Simulation summary

compound & space group & case & functional & remark & result \\
\hline
monoclinic O₂Zr & - & Ge-vacancy pair (Ge_Zr–V_O), charge +1, spin 1/2, on the O site with 3 Zr at a mean 2.09 Å, about C1 symmetry, nucleus: O with 3 Zr at 2.10 to 2.20 Å, 2.45 Å from the atom with the most spin & HSE & this charge is never the stable one & a_iso(¹⁷O) -23.5 MHz; ¹⁷O anisotropic hfi parameter (A∥ − a)/2 -6.33 MHz; atomic spin population (Voronoi partitioning) 0.046 electrons; integrated s spin density inside the atomic PAW sphere 0.003 electrons; l = 1 component of the spin population in the atom's PAW sphere 0.030 electrons \\
sapphire (Al₂O₃) & - & Ge-Mg pair (Ge_Al–Mg_Al), charge -1, spin 1/2, about C3 symmetry, nucleus: O with 4 Al at 1.83 to 2.00 Å, 4.22 Å from the atom with the most spin, mean of 3 alike & r²SCAN on HSE06 geometries & this charge is never the stable one; in a test radical the isotropic part was over 25% off the all-electron value & a_iso(¹⁷O) -7.16 MHz; ¹⁷O anisotropic hfi parameter (A∥ − a)/2 -0.88 MHz \\
o-HfO₂ & Pca2₁, #29 & Si-Zr pair (Si_Hf–Zr_Hf), charge -1, spin 1/2, about C1 symmetry, nucleus: O with 1 Zr at 2.08 Å and 2 Hf at 2.08 to 2.19 Å, 2.56 Å from the atom with the most spin & HSE & the electron may be partly the host's own & a_iso(¹⁷O) -25.0 MHz; ¹⁷O anisotropic hfi parameter (A∥ − a)/2 -3.45 MHz; ¹⁷O CQ 1.48 MHz; η 0.81; atomic spin population (Voronoi partitioning) 0.035 electrons; integrated s spin density inside the atomic PAW sphere 0.003 electrons \\
monoclinic Ga₂O₃ & - & Sb-for-Ga substitution, charge +1, spin 1/2, on the Ga site with 6 O at a mean 2.00 Å, about Cs symmetry, nucleus: O with 3 Ga at 1.89 to 2.15 Å and 1 Sb at 2.09 Å, 2.09 Å from the atom with the most spin & DD-PBE0 on HSE06 geometries & this charge is never the stable one & a_iso(¹⁷O) -84.1 MHz; ¹⁷O anisotropic hfi parameter (A∥ − a)/2 -13.4 MHz; atomic spin population (Voronoi partitioning) 0.082 electrons \\
rutile GeO₂ & P4₂/mnm, #136 & Y-for-Ge substitution, charge +1, spin 1, about C2v symmetry, nucleus: O with 3 Ge at 1.88 to 1.92 Å, 2.59 Å from the atom with the most spin, mean of 4 alike & DD-PBE0 on HSE06 geometries & - & a_iso(¹⁷O) -3.48 MHz; ¹⁷O anisotropic hfi parameter (A∥ − a)/2 -3.71 MHz; ¹⁷O CQ 7.71 MHz; atomic spin population (Voronoi partitioning) 0.039 electrons \\
rock-salt MgO & - & N-Na pair (N_O–Na_Mg), charge +3, spin 1/2, about C1 symmetry, nucleus: O with 5 Mg at 2.02 to 2.14 Å and 1 Na at 2.27 Å, 2.47 Å from the atom with the most spin & DD-PBE0 on HSE06 geometries & - & a_iso(¹⁷O) -14.1 MHz; ¹⁷O anisotropic hfi parameter (A∥ − a)/2 -10.5 MHz; ¹⁷O CQ 1.24 MHz; atomic spin population (Voronoi partitioning) 0.059 electrons \\
ordered Hf₀.₅Zr₀.₅O₂ & Pc, #7 & La-N pair (La_Zr–N_O), polar orthorhombic phase, Hf and Zr in alternate (001) planes, charge +1, spin 1/2, on the O site with 2 Hf and 2 Zr at a mean 2.19 Å, about C1 symmetry, nucleus: O with 1 N at 1.35 Å, 1 Zr at 2.25 Å and 2 Hf at 2.33 to 2.45 Å, 1.35 Å from the atom with the most spin & PBEsol on HSE06 geometries & - & a_iso(¹⁷O) -10.7 MHz; ¹⁷O anisotropic hfi parameter (A∥ − a)/2 -38.5 MHz; ¹⁷O CQ -10.4 MHz; atomic spin population (Voronoi partitioning) 0.229 electrons \\
C-type O₃Y₂ & - & Co-for-Y substitution, charge -2, spin 1, on the Y site with 6 O at a mean 2.28 Å, about C1 symmetry, nucleus: O with 4 Y at 2.24 to 2.30 Å, 3.74 Å from the atom with the most spin & PBEsol on HSE06 geometries & - & a_iso(¹⁷O) 1.70 MHz; ¹⁷O anisotropic hfi parameter (A∥ − a)/2 0.19 MHz; ¹⁷O CQ -0.74 MHz; atomic spin population (Voronoi partitioning) -0.016 electrons \\